{"formula": "bare Ir(111) surface", "case": "Cl atom (bonded to 3 Ir of the surface) of the adsorbed product of the step TiCl4 → TiCl3* + Cl*, coverage 0.98 per nm²", "xc": "r²SCAN+rVV10", "remark": "the product may have lower forms", "minimum Cl–Ir bond distance to the substrate [Å]": 2.45, "d_max(Cl–Ir) to the surface [Å]": 2.52, "vertical position with respect to the top non-H surface atom prior to adsorption [Å]": 1.9}